N incorporated on the O sublattice neighboring N incorporated on the O sublattice in rutile SnO2 (charge -1, spin 1/2, about Cs symmetry, nucleus: Sn with 5 O at 2.05 to 2.08 Å and 1 N at 2.11 Å, 2.11 Å from the atom with the most spin, mean of 2 alike) was studied in HSE06 (remark: the isotropic part lacks core polarization), where its isotropic ¹¹⁹Sn hyperfine coupling a equals 343 MHz and its axial ¹¹⁹Sn hyperfine coupling b (A∥ = a + 2b) equals 9.88 MHz.